HISS run on Nb5Sn (space group Cmmm) finished: average DOS within approximately ±0.2 eV of the Fermi level = 0.556 states/eV per atom
HSE12s run on Hf2PtNi (space group Amm2, #38) finished: average DOS within approximately ±0.2 eV of the Fermi level = 0.486 states/eV per atom, avg. Fermi velocity v_F = 4.003 10⁵ m/s
GGA-PBEsol run on In2Sb (space group C2/m, #12) finished: average DOS within approximately ±0.2 eV of the Fermi level = 0.496 states/eV per atom
DFT-LDA run on FeCoB2 (space group Imm2, #44) finished: average DOS within approximately ±0.2 eV of the Fermi level = 0.504 states/eV per atom, avg. Fermi velocity v_F = 2.654 10⁵ m/s
r2SCAN meta-GGA run on PdNi2AgSn2 (space group Cmmm) finished: average DOS within approximately ±0.2 eV of the Fermi level = 0.486 states/eV per atom
AM05 run on Ti3Pt4 (space group I4/mmm, #139) finished: average DOS within approximately ±0.2 eV of the Fermi level = 0.762 states/eV per atom
WC+SOC run on HfMoNb2Ge2 (space group I4mm, #107) finished: average DOS within approximately ±0.2 eV of the Fermi level = 0.664 states/eV per atom
r2SCAN meta-GGA run on Co4Ga3Ge (space group P4/mmm, #123), -0.5% uniaxial deformation along [110] finished: average DOS within approximately ±0.2 eV of the Fermi level = 0.388 states/eV per atom, degree of spin polarisation around E_F = 27.80 %, maximum spin magnetic moment on a single atom = 0.776 Bohr magnetons, ΔE vs. the undeformed cell = 0.175 meV per atom, applied uniaxial stress (σ > 0 for tension) = -1.032 GPa